DFT results

- amorphous LaAlO3 network, one Ne atom, most stable site in a single supercell, center 2.43 Å from the nearest unperturbed host atom, shortest guest–host distance d(Ne–O) = 2.57 Å, static: r²SCAN+rVV10 (remark: a learned potential made the glass) harmonic wavenumber ν̃ of the highest-frequency guest mode in a rigid glass matrix 230 1/cm, harmonic wavenumber ν̃ of the 2nd highest guest mode in a rigid glass matrix 210 1/cm, rigid-host harmonic frequency ω of guest mode 3 (in descending order of frequency) 160 1/cm
- silicon-rich hydrogenated amorphous silicon nitride (SiN:H) with 13% H (modelled as Si52N56H16), one Ar atom, at one cell's bottleneck, in a ring of 6 Si and 5 N atoms, centred 0.92 Å from the nearest atom of the undisturbed glass, closest contact Ar to N 2.52 Å, at the transition state: r²SCAN+rVV10 (remark: the glass is a bond-switching model; bonds of the glass change) harmonic wavenumber ν̃ of the highest-frequency guest mode in a rigid glass matrix 350 1/cm, harmonic wavenumber ν̃ of the 2nd highest guest mode in a rigid glass matrix 230 1/cm
- amorphous Sc2O3 network, one Ar atom, single-cell bottleneck, center-to-nearest-atom distance 1.19 Å in the pristine glass, closest approach 2.52 Å between Ar and Sc, evaluated at the transition state: r²SCAN+rVV10 (remark: a learned potential made the glass; bonds of the glass change; what the saddle joins is unconfirmed; a lower path may be missing; the top is approximate, as no saddle converged) harmonic wavenumber ν̃ of the highest-frequency guest mode in a rigid glass matrix 310 1/cm, harmonic wavenumber ν̃ of the 2nd highest guest mode in a rigid glass matrix 220 1/cm
- amorphous As2Se3 network, one NH3 molecule, most stable site in a single supercell, center 1.93 Å from the nearest unperturbed host atom, shortest guest–host distance d(N–As) = 2.05 Å, static: r²SCAN+rVV10 (remark: a learned potential made the glass; bonds of the glass change) 7th highest harmonic frequency from the guest-only partial Hessian 810 1/cm, 8th highest harmonic frequency from the guest-only partial Hessian 790 1/cm, 9th highest harmonic frequency from the guest-only partial Hessian 380 1/cm, 10th highest harmonic frequency from the guest-only partial Hessian 260 1/cm, 11th highest harmonic frequency from the guest-only partial Hessian 210 1/cm, 12th highest harmonic frequency from the guest-only partial Hessian 150 1/cm